[DFT (r2SCAN)] Be3AlN3 (space group R3m), (10-11) surface (remark: may be polar): γ_surf = 1.84 J m⁻²
[DFT (r2SCAN)] Ti2Re intermetallic (space group P-3m1), (10-10) slab: γ_surf = 2.62 J m⁻²
[DFT (r2SCAN)] Ca4SiS2(131) (space group Cmcm): γ_surf = 0.65 J m⁻²
[DFT (r2SCAN)] TaTi3O3N(10-10) (space group P-62m): γ_surf = 2.06 J m⁻²
[DFT (r2SCAN)] Os4Re4HfScHo2(10-10) (space group P3m1): γ_surf = 2.51 J m⁻²
[DFT (PBEsol)] VMo9As8 (space group P4/m), (210) surface: γ_surf = 1.59 J m⁻²
[r2SCAN+U] ordered Sr0.75Ca2.25N2(11-20) (space group R-3): γ_surf = 0.88 J m⁻²
[r2SCAN+rVV10] Pd4InAl (space group Pmn21), (001) surface: γ_surf = 1.78 J m⁻²
[DFT (PBEsol)] La2Tm3Ru2 intermetallic (space group C2/c), (110) slab: γ_surf = 1.07 J m⁻²
[DFT (r2SCAN)] lithium bismuth niobium oxide (Li2BiNbO6) (space group R3), (01-15) slab: γ_surf = 0.97 J m⁻²
[DFT (r2SCAN)] niobium oxide (Nb4O) (space group I4/mmm), (101) slab: γ_surf = 2.28 J m⁻²
[DFT (r2SCAN)] ordered ZnTe0.2S0.8(312) (space group I-4): γ_surf = 0.46 J m⁻²
[r2SCAN+rVV10] OsAs4 (space group P21/c), (100) surface (remark: may be polar): γ_surf = 1.14 J m⁻²
[DFT (r2SCAN)] yttrium magnesium oxide (YMgO) (space group Cmce), (401) slab: γ_surf = 0.94 J m⁻²
[DFT (r2SCAN)] Mo3Al2Sr3O6N6(211) (space group Ia-3) (remark: may be polar): γ_surf = 1.32 J m⁻²
[r2SCAN+rVV10] indium gallium selenide (InGa3Se5) (space group C2), (001) slab: γ_surf = 0.46 J m⁻²